## RhMg (B2) evaluated at 0.75 on the Mg-richness scale
PBE (five facets) results
average work function: 3.05 eV
surface stress (mean): -0.0738 N/m

## RuAl (B2) evaluated at 0.8 on the Al-richness scale
DFT-PBE results
average work function: 3.23 eV
surface stress (mean): -1.87 N/m

## PtIn2 (C1) evaluated at 0.8 on the In-richness scale
DFT-PBE results
average work function: 4.09 eV
workfunction spread: 25 meV
surface stress (mean): 0.0852 N/m

## Al3Sc (L12, Sc richness 0.2)
DFT-PBE results
average work function: 4.22 eV
surface stress (mean): 1.64 N/m

## YZn (B2) evaluated at 0.6 on the Zn-richness scale
DFT-PBE results
average work function: 3.33 eV
surface stress (mean): 0.735 N/m

## Rh3Ta (L12, Ta richness 0.18)
DFT-PBE results
average work function: 4.60 eV
workfunction spread: 297 meV